| crystal | space group | system | theory | remark | result |
|---|---|---|---|---|---|
| O-site N dopant in amorphous InGaZnO (In/Ga/Zn = 4/2/3) | - | charge +1, as N bonded to an O, with O bonded to Ga at 1.86 Å, Zn at 2.26 Å, and N bonded to Zn at 1.92 Å, Ga at 1.93 Å, In at 2.29 Å | r2SCAN | a learned potential made the glass | length of the O–N bond 1.492 Å; ω_max of the defect (harmonic, host fixed) 844 cm-1; q_Bader of that O -0.88 e; q_Bader of that N -0.89 e |
| cubic MgO | Fm-3m, no. 225 | H interstitial defect, charge -1, atom: O with 6 Mg at 1.97 to 2.24 Å, 2.1 Å from the defect | r2SCAN ΔSCF | such values missed their lab check | ΔEB(O 1s) relative to the perfect crystal -1.29 eV; O 1s initial-state CLS vs. defect-free bulk -1.20 eV; screening contribution to the O 1s binding-energy shift with respect to the pristine crystal -0.09 eV |
| coincidence interface of Cu(001) with TiN(001) | - | 13:9 coincidence cell, rotation angle 33.7°, TiN strained by 1.5% and 1.5% | r2SCAN | not checked against measurements; an idealized interface | work of separation between the interfacial Cu layer and the rest of the Cu 2.85 J/m^2 |
| GaAs(110), with one OH on each top Ga and one H on each top As | - | etch step *Ga + *OH + HI(g) → *Ga-I + H2O(g) (HI turning OH into H2O), 1.35 nm² cell | HSE06-D3(BJ)//r2SCAN+rVV10 | not checked against measurements; a higher saddle may lie on the way; the saddle covers only a later part of the step; the surface is metastable, as it has a lower form | activation energy from the initial state 0.08 eV; energy of the TS referenced to the separated reactants -1.14 eV; effective barrier including desorption, defined as the largest rise from any state to a later state 0.51 eV |